Computed values

formula & symmetry & system & functional & remark & result \\
\hline
VCr2C & Cmcm & dilute Ag solute & r²SCAN & it replaces V & solution energy E$_{sol}$ at solute saturation 2.15 eV; volume change 4.6 Å³ per solute atom \\
half-Heusler ScAuSn & F-43m & Tm on Sc's site, in the growth that favours it most & r2SCAN with HSE06 band edges & - & formation energy for E$_{F}$ in the middle of the band gap 0.12 eV \\
hafnium zirconate & Pc, no. 7 & F-Sr pair (F$_{O}$–Sr$_{Hf}$), ordered arrangement of the alloy atoms & HSE06 & - & binding energy E$_{b}$ for F$_{O}$[+1] + Sr$_{Hf}$[−2] -> (F$_{O}$-Sr$_{Hf}$)[−1] (energy released on pairing) 0.77 eV; binding energy E$_{b}$ for F$_{O}$[−1] + Sr$_{Hf}$[−2] -> (F$_{O}$-Sr$_{Hf}$)[−3] (energy released on pairing) 0.41 eV \\
Mg$_{6}$MnS$_{8}$ & Fm$\bar{3}$m, no. 225 & (100) surface plane, terminated by Mg$_{2}$MnS$_{4}$ over S, from the bulk band edges & HSE06 & - & E$_{vac}$ − E$_{VBM}$ 6.2 eV \\
rutile stannic oxide & - & Ag-on-Sn substitution (Ag$_{Sn}$) & HSE06 & - & charge-state transition level (+1/0) referenced to the VBM 0.86 eV; charge-state transition level (+1/0) under the CBM 1.98 eV; charge-state transition level (0/−1) referenced to the VBM 1.40 eV; charge-state transition level (0/−1) under the CBM 1.44 eV; charge-state transition level (−1/−2) referenced to the VBM 2.80 eV; charge-state transition level (−1/−2) under the CBM 0.04 eV \\
Gd3AlC & Pm-3m & Al and Gd on each other's sites, charge: 0 & r²SCAN & ends as another defect, in which an exchanged atom lies far from the site that it was given & close anti-site pair energy 3.16 eV \\
copper cadmium germanium selenide & Pmn2$_{1}$, no. 31 & H interstitial (H$_{i}$) & r2SCAN with HSE06 band edges & - & charge-state transition level (+1/−1) referenced to the VBM 0.78 eV; charge-state transition level (+1/−1) under the CBM 0.16 eV \\
MnIBr$_{4}$ & C2/c, no. 15 & - & r2SCAN+U+rVV10 & - & net magnetic moment μ 0.7 μB/atom \\
LaIr$_{5}$ & P6/mmm, no. 191 & (10$\bar{1}$0) surface plane, terminated by Ir over 2 Ir and, on the other side, terminated by LaIr over Ir & r²SCAN & - & mean specific surface energy 1.73 J m-2; mean direction-averaged surface stress (tensile positive) 3.2 N/m \\
HfSiO4 & I41/amd & F on O's site next to N on O's site & HSE06 & the host may rearrange around F_O–N_O(-2) & metastable charge-state transition level (−1/−2) referenced to the VBM 5.10 eV; metastable charge-state transition level (−1/−2) under the CBM 2.14 eV \\
silver tetrachloroaurate & C2/c, no. 15 & H interstitial (H$_{i}$), in the growth limit that most favours this defect & r2SCAN+rVV10 with HSE06 band edges & - & ΔE$_{f}$(q = +1) with the Fermi energy at the VBM -0.09 eV; ΔE$_{f}$(q = -1) with the Fermi energy at the VBM 2.52 eV \\
platinum monosulfide & P4$_{2}$/m, no. 84 & interstitial S (S$_{i}$), in the growth limit that most favours this defect & r2SCAN with HSE06 band edges & - & ΔE$_{f}$(q = +3) with the Fermi energy at the VBM 2.79 eV; ΔE$_{f}$(q = +2) with the Fermi energy at the VBM 3.00 eV; ΔE$_{f}$(q = +1) with the Fermi energy at the VBM 3.22 eV; ΔE$_{f}$(q = 0) with the Fermi energy at the VBM 4.07 eV \\